DFT results

Q: What does PBEsol give for Li12TaBi3O16 [R3m]?
A: The energy of mixing from Li3BiO4 and Li3TaO4 in the I-43m structure is 0.333 meV/atom.